r2SCAN on HSE06 geometries predicts that Si-site P (P_Si) in beta-Si3N4 [P63/m] (charge -2, spin 1/2, about C1 symmetry, nucleus: P with 2 N at 1.73 to 1.76 Å, part of the defect and with the most spin) (remark: this charge is never the stable one) has a Voronoi spin population of the atom of 0.562 electrons. PBEsol on HSE06 geometries gives a N vacancy (V_N) in AlN (charge -2, spin 1/2, about Cs symmetry, nucleus: Al with 3 N at 1.95 to 1.96 Å, 2.69 Å from the atom with the most spin, mean of 2 alike) a Voronoi spin population of the atom of 0.170 electrons. r2SCAN on HSE06 geometries predicts that a substitutional In impurity (In_Si) in Si (charge 0, spin 1/2, about Cs symmetry, nucleus: Si with 4 Si at 2.33 to 2.36 Å, 2.33 Å from the atom with the most spin) (remark: the cell is far too small for this state) has a Voronoi spin population of the atom of 0.013 electrons. PBEsol on HSE06 geometries gives a Si vacancy (V_Si) in zincblende SiGe [F-43m] (an ordered alloy, charge -2, spin 1, about C3v symmetry, nucleus: Si with 4 Ge at 2.40 to 2.44 Å, 2.44 Å from the atom with the most spin, mean of 6 alike) (remark: the ground state is unsure) a Voronoi spin population of the atom of 0.052 electrons. r2SCAN on HSE06 geometries gives the C–As complex (C_i–As_Si) in 4H-SiC (4H polytype, charge 0, spin 1/2, on the hexagonal site of Si, about Cs symmetry, nucleus: C with 4 Si at 1.85 to 1.91 Å, 2.64 Å from the atom with the most spin, mean of 2 alike) a Voronoi spin population of the atom of 0.027 electrons. DD-PBE0 on HSE06 geometries gives Al-site In (In_Al) in alpha-Al2O3 [R-3c] (charge +1, spin 1/2, about C1 symmetry, nucleus: Al with 6 O at 1.82 to 1.96 Å, 1.95 Å from the atom with the most spin) a Voronoi spin population of the atom of -0.004 electrons. r2SCAN on HSE06 geometries gives a vacancy of C in C [Fd-3m] (charge +1, spin 1/2, about C2v symmetry, nucleus: C with 4 C at 1.53 to 1.55 Å, 2.42 Å from the atom with the most spin, mean of 2 alike) a Voronoi spin population of the atom of 0.033 electrons. DD-PBE0 on HSE06 geometries predicts that interstitial H (H_i) in GaP (charge 0, spin 1/2, about C3v symmetry, nucleus: P with 1 H at 1.50 Å and 4 Ga at 2.38 to 2.63 Å, 2.63 Å from the atom with the most spin) (remark: this charge is never the stable one) has a Voronoi spin population of the atom of 0.087 electrons. HSE06 hybrid DFT gives the vacancy–F complex (V_O–F_O) in monoclinic ZrO2 (charge 0, spin 1/2, on the O site with 4 Zr at a mean 2.21 Å and the O site with 3 Zr at a mean 2.09 Å, about C1 symmetry, nucleus: Zr with 6 O at 2.06 to 2.26 Å, 3.34 Å from the atom with the most spin) a Voronoi spin population of the atom of 0.081 electrons, a s-orbital spin population in the atom's PAW sphere of 0.008 electrons, an integrated p spin density inside the atomic PAW sphere of 0.002 electrons and a d-projected spin magnetization within the atom's PAW sphere of 0.044 electrons. DD-PBE0 on HSE06 geometries predicts that the divacancy (V_Ge–V_Ge) in Ge (at the measured lattice, charge -2, spin 1, about C2h symmetry, nucleus: Ge with 3 Ge at 2.48 to 2.52 Å, with the most spin, mean of 4 alike) (remark: the ground state is unsure; probably depends on the cell's size) has a Voronoi spin population of the atom of 0.123 electrons. r2SCAN on HSE06 geometries gives Al on Sn's site in rutile SnO2 [P42/mnm] (charge 0, spin 1/2, about C2v symmetry, nucleus: Sn with 6 O at 2.06 to 2.09 Å, 4.14 Å from the atom with the most spin, mean of 4 alike) a Voronoi spin population of the atom of -0.001 electrons. PBEsol on HSE06 geometries predicts that the Ge–C complex (Ge_Si–C_O) in quartz (SiO2) [P3221] (charge -1, spin 1/2, about C1 symmetry, nucleus: Si with 3 O at 1.63 to 1.65 Å and 1 C at 1.76 Å, 1.76 Å from the atom with the most spin) has a Voronoi spin population of the atom of 0.041 electrons.